Calculated properties

## lattice diffusion of Pd in Ir
RPBE results
remark: the same calculation in r2SCAN missed its lab check
activation energy for diffusion (including any defect formation energy): 3.91 eV

## boundary diffusion of Hf in hcp Ru along the (112̄1)[11̄00] symmetric tilt boundary
RPBE results
remark: the same calculation in r2SCAN missed its lab check
activation enthalpy of diffusion in the [11̄00] direction, including any defect formation enthalpy: 3.02 eV
activation enthalpy of diffusion in the [112̄6̄] direction, including any defect formation enthalpy: 3.06 eV
activation energy difference relative to bulk diffusion, along the easiest direction: -1.49 eV
Ea,gb(min) − Ea,bulk + ΔE_seg: -1.95 eV

## Mg diffusion along the Σ9 (221)[1-10] symmetric tilt grain boundary in fcc Rh
GGA-PBEsol results
remark: the same calculation in r2SCAN missed its lab check
activation enthalpy of diffusion in the [11̄0] direction, including any defect formation enthalpy: 2.14 eV
activation enthalpy of diffusion in the [114̄] direction, including any defect formation enthalpy: 2.69 eV
activation energy difference relative to bulk diffusion, along the easiest direction: -1.78 eV
Ea,gb(min) − Ea,bulk + ΔE_seg: -1.95 eV

## F diffusion along the Σ13 symmetric tilt grain boundary of bcc Mo with boundary plane (510) and tilt axis [001]
RPBE results
remark: the same calculation in r2SCAN missed its lab check
activation enthalpy of diffusion in the [001] direction, including any defect formation enthalpy: 0.54 eV
activation enthalpy of diffusion in the [15̄0] direction, including any defect formation enthalpy: 2.75 eV
activation energy difference relative to bulk diffusion, along the easiest direction: -0.17 eV
Ea,gb(min) − Ea,bulk + ΔE_seg: -2.88 eV

## N diffusion along the fcc-Cu (001) Σ5 twist grain boundary
r2SCAN meta-GGA results
remark: this method missed its lab check; may depend on the cell's width
activation enthalpy of diffusion in the [310] direction, including any defect formation enthalpy: 0.48 eV
activation enthalpy of diffusion in the [1̄30] direction, including any defect formation enthalpy: 0.49 eV
activation energy difference relative to bulk diffusion, along the easiest direction: -0.60 eV
Ea,gb(min) − Ea,bulk + ΔE_seg: -1.26 eV